We ran rev-vdW-DF2 on the band of the umbrella of CH3 bonded to N (2 modes per cell) at the reacting site before the step O-H* + (O)2Hf(NEtMe)2* → (O)3Hf(NEtMe)* + HNEtMe (earlier: Hf(NEtMe)4 binds at O-H and loses NEtMe as HNEtMe, then the grafted group loses NEtMe as HNEtMe to another O-H) on SiO2 (amorphous, surface OH: 4.1 nm⁻²) (A_cell = 1.5 nm²) (remark: not checked against measurements; one small patch, and a learned potential made the glass) and found that its IR intensity per cell from the dynamic dipole normal to the surface is 1.2 km/mol.